{"formula": "Al1 N1", "sg": "No. 216", "measured": "band gap = 5.34 eV (zinc blende, indirect)", "xc": "HSE06", "theoretical band gap [eV]": 4.56}
{"formula": "Ir1 O32 Sb12 Ta3", "sg": "No. 1", "xc": "r²SCAN", "volume [Å³ per atom]": 13.2}
{"formula": "K2 Ni1 O3", "sg": "No. 62", "xc": "r2SCAN+U", "volume [Å³ per atom]": 15.1}
{"formula": "Cu2 O5 Si2", "sg": "No. 37", "xc": "HSE06", "volume [Å³ per atom]": 15.9}